Computed values

Calculations on Pd at the Pt position (next to 12 Pt) in CuPt7 (Fm-3m) (1 in 28) with r²SCAN+rVV10 yield a near-Fermi-level density of states (DOS, window half-width ≈ 0.4 eV) of 1.106 states/eV per atom.
With r²SCAN, we obtain for CGe11 (C2) (remark: doubtful) a CBM effective mass of 0.11 mₑ.
With LDA, we obtain for AlNi5 (10-10) (P-62m) (14.9 Å film) (remark: doubtful: it includes the strain energy of another functional's geometry) a surface energy σ of 3.4 J m⁻².
Calculations on As2CuY (I4/mmm) with SevenNet-l3i5 (machine-learned potential) yield a lowest zone-centre optic mode frequency (negative when imaginary) of -60.87 cm-1.
With MACE-MPA-0 (machine-learned potential), we obtain for MgBeZnTe3 (P3m1) a stiffness matrix element C44 of 14.80 GPa, a νH of 0.328, a vL (polycrystal) of 4.078 km/s, an isotropic aggregate VS of 2.062 km/s and a Debye temperature derived from elastic moduli of 224.6 K.
With HSE, we obtain for a neutral interstitial H atom in AlBMn (C2/m) (36-atom cell) a calculated largest spacing between adjacent energy levels near the Fermi level of 0.323 eV and a calculated HOMO-LUMO energy gap ΔEHL of 0.000 eV.
With HSE, we obtain for Sn3SrTi (11-20) (P6_3/mmc) (13.8 Å film) a calculated bandgap energy of 0.0 eV.
Calculations on MgLaCuGa2 (I-4m2) with PET-OMAD-S (machine-learned potential) (remark: without LO-TO splitting) yield a highest phonon wavenumber at q = 0 (without LO–TO splitting) of 267 cm-1.
Calculations on lanthanum yttrium oxide (LaYO3) (C2/m) with r²SCAN yield a calculated bandgap energy of 4.4 eV.
Calculations on a neutral Rb-site vacancy in As2CdRb2Sr (P-4m2) (24-atom cell) with DD-r²SCANH (remark: doubtful: the k-mesh, or the interpolation on it, may be too coarse) yield a calculated largest spacing between adjacent energy levels near the Fermi level of 0.855 eV and a calculated HOMO-LUMO energy gap ΔEHL of 0.256 eV.
Calculations on calcium metagermanate (CaGeO3) (C2/c) with MS0 yield a calculated bandgap energy of 3.7 eV.
Calculations on AuO3Sc (Cmmm) with GGA-PBEsol yield a calculated largest spacing between adjacent energy levels near the Fermi level of 0.775 eV and a calculated HOMO-LUMO energy gap ΔEHL of 0.775 eV.
With TM, we obtain for Rh2NiInC (P4/mmm) a near-Fermi-level density of states (DOS, window half-width ≈ 0.4 eV) of 0.586 states/eV per atom.
With GGA-PBEsol, we obtain for a (100) film of VCo4Ga3 (about 8 Å thick ({110} on the underlying cubic axes), with Ru for the outermost Co) an average nearest-neighbor distance ⟨dNN⟩ of 2.421 Å, a thickness d from the bottommost to the topmost atom of 7.011 Å and a first-neighbor distance from a substitutional site to the film's host atoms of 2.377 Å.
With HSE, we obtain for Au2ORb4 (010) (C2/m) (10.8 Å film) an average nearest-neighbor distance ⟨dNN⟩ of 2.744 Å, a z_max − z_min of the slab's atomic positions of 9.883 Å and a minimum distance between any two atoms of 2.474 Å.
With EAM (force field), we obtain for AuPd2Ta (Fmmm) a mean atomic volume of 16 Å3/atom.
With HSE, we obtain for AsGa6In2Sb7 (Cm) a calculated HOMO-LUMO energy gap ΔEHL of 0.056 eV.
Calculations on a neutral Mg-site vacancy (site 1 of 3) in CdMg3O6Sn2 (Pm) (24-atom cell) with LDA yield a calculated largest spacing between adjacent energy levels near the Fermi level of 0.514 eV and a calculated HOMO-LUMO energy gap ΔEHL of 0.514 eV.
With GGA-PBEsol, we obtain for Pb at the Cr position (next to 2 Br and 4 Te) in a sheet of BrCr2ITe2 (1 in 12) (remark: doubtful) a vacuum work function of 5.5 eV.
Calculations on In substituting for Cd (site 1 of 2) in MgCd2Zn3O6 (Pm) (1 in 4) with r²SCAN yield a lattice parameter a of 5.739 Å, a b-axis lattice constant of 3.324 Å, a c lattice constant of 8.307 Å, a doped-site bond distance d_avg, averaged over the 4 nearest neighbours of 2.084 Å and an atomic volume change ΔΩ/Ω0 of 0.334 %.
With r²SCAN, we obtain for Br2CsF2Rb (100) (I4mm) (8.3 Å film) an ionisation energy of 4.8 eV.
With MACE-MPA-0 (machine-learned potential), we obtain for Zr at the Ti position in AgMnS4Ti (Imma) (1 in 4) an energy of substitution of -0.5 eV.
Calculations on Cu2Mg8Ni5Pd (P2/m) with MACE-MPA-0 (machine-learned potential) yield a bulk modulus K of 80 GPa.
Calculations on Ta2Ti2Zn (010) (Fmmm) (8.7 Å film) with GGA-PBEsol yield a near-Fermi-level density of states (DOS, window half-width ≈ 0.2 eV) of 1.411 states/eV per atom.
With PET-MAD-S 1.6 (machine-learned potential), we obtain for C2Ge5Si8Sn (Fmm2) a vL (polycrystal) of 6.417 km/s, an isotropic aggregate VS of 3.696 km/s and a Debye temperature derived from elastic moduli of 460.7 K.
With HSE, we obtain for ordered ZnS0.25Te0.75 (I-42m) a lattice parameter a of 5.963 Å, a c lattice constant of 11.89 Å, a ρ_calc of 5.311 g cm⁻³, an average nearest-neighbor distance ⟨dNN⟩ of 2.486 Å and a minimum distance between any two atoms of 2.387 Å.
Calculations on In2O5V (Cmcm) with PBEsol+DMFT yield a calculated bandgap energy of 0.4 eV.
With HSE, we obtain for Nb at the vanadium position in BaHfO8V2 (P-3m1) (1 in 6) (remark: doubtful: it includes the strain energy of another functional's geometry) an energy of substitution of -0.4 eV.
With r²SCAN+D3(BJ), we obtain for a neutral Ir-on-Na antisite in NaCaIrH6 (F-43m) (72-atom cell, from the pure elements) (remark: doubtful: it includes the strain energy of another functional's geometry) an energy of formation of 4.9 eV.
Calculations on a neutral Be-site vacancy in Be2Hf (P6/mmm) (36-atom cell) with GAM yield a near-Fermi-level density of states (DOS, window half-width ≈ 0.4 eV) of 0.523 states/eV per atom.
With PBEsol+D3(BJ), we obtain for a (010) film of AgAlTe2 (about 9 Å thick ({110} on the underlying cubic axes), with Se for the outermost Te) an ionisation energy of 5.4 eV.
With HSE, we obtain for Y6Li2Cu10Sn3Ge9 (P2) (far pair) (remark: doubtful: it includes the strain energy of another functional's geometry) a pairwise interaction energy ΔE_int (positive = repulsive) of 0.009 eV.